{"compound": "aluminum-doped ZrO2 in the polar Pca2_1 phase, Al on 6.25% of cation sites with compensating V_O on 1.56% of O sites", "system": "0% biaxially strained (001) film, disorder represented by a single Zr30Al2O63 SQS, concerted polarization flip, polar and spacer layers exchanging roles", "method": "r²SCAN+rVV10", "remark": "not checked against measurements", "ferroelectric switching barrier [meV per formula unit]": 23.2, "E_reversed − E_initial (dopants fixed in place) [meV per formula unit]": 20.5, "Psp (half the switching charge along c) [μC/cm²]": 39.0}
{"compound": "NH2/NH-terminated β-Si3N4(0001) (6.0 NH2 nm⁻², 6.0 NH nm⁻²)", "system": "band of the rock of NH2 bonded to Si (the lower in wavenumber of 2 such; one mode per cell) at the reacting site after the step N-H* + HfCp(NMe2)3 → N-Hf(C5H5)(NMe2)2* + HNMe2, 1.5 nm² per periodic cell", "method": "DFT (PBEsol)", "remark": "not checked against measurements; the product may have lower forms; less sure, as it couples to atoms that were held", "infrared intensity I⊥ (per cell, field perpendicular to the surface plane) [km/mol]": 1.3}
{"compound": "uncovered (110) face of molybdenum", "system": "C atom (bonded to 2 H, O and C; one of 4 alike) of intact adsorbed Si(OEt)4, adsorbed at a surface density of 0.89 × 10¹⁴ per cm²", "method": "r²SCAN+rVV10", "remark": "partly dissociated, with a bond stretched by over 18%", "minimum bond distance r_min(C–H) [angstrom]": 1.09, "length of the longest carbon–hydrogen bond [angstrom]": 1.10, "carbon–oxygen bond length [angstrom]": 1.43, "bonded C–C distance [angstrom]": 1.51, "height z (z = 0 at the top heavy atom of the adsorbate-free surface) [angstrom]": 3.2}
{"compound": "As3≡Ga• dangling bond near the Al2O3/In0.5Ga0.5As(110) interface", "system": "d = 1.1 Å into In0.5Ga0.5As, measured from interface 1 (Al2O3 on the upper (110) face of In0.5Ga0.5As)", "method": "r2SCAN meta-GGA", "remark": "one site in one model; one charge is only metastable; the same calculation in HSE06 failed its lab check on Si and SiC", "(+1/0) charge transition level above the VBM of In0.5Ga0.5As [eV]": 0.73}